Calculated properties

Within PBEsol, TaIrRhCo in P-1 is found to have an elastic Debye temperature θD of 456.9 K.
A neutral Te vacancy defect (Vac_Te) in La₄As₂TeS in Imma (relative to the pure elements, supercell of 32 atoms) was studied in r²SCAN, where its E_f equals 4.26 eV.
The (101) facet of FePt₅Zn₄ in P4/mmm (11.1 Å thick layer) was studied in optB88-vdW, where its WF equals 4.15 eV.
The (001) surface of Cs2PdH2 in Pnnm (16.3 Å film) was studied in optB88-vdW, where its electron affinity χ equals 1.57 eV.
A Pd atom occupying an Ag lattice site (Pd_Ag) in AgAl₄ in I4/mmm (site fraction 1/5) was studied in r²SCAN (remark: doubtful), where its density of electronic states g(E) within roughly 0.4 eV on either side of the Fermi level equals 0.300 states/eV per atom.
A neutral Ga vacancy defect (Vac_Ga) (next to 4 Ga, 2 Hf and 6 Ti) in HfTi₅Ga₆ in Immm (relative to the pure elements, supercell of 36 atoms) was studied in HSE06 (remark: doubtful: it includes the strain energy of another functional's geometry), where its E_f equals 2.61 eV.
Within PBEsol, a Na atom occupying a Ti lattice site (Na_Ti) in D019 Ti₃In in P6₃/mmc (dopant: Na, 8.33%) is found to have a density of electronic states g(E) within roughly 0.4 eV on either side of the Fermi level of 1.260 states/eV per atom.
Within r²SCAN, a N atom occupying an O lattice site (N_O) (site 1 of 9) in TiO (titanium monoxide) in Pm (site fraction 1/18) is found to have a density of electronic states g(E) within roughly 0.4 eV on either side of the Fermi level of 0.148 states/eV per atom.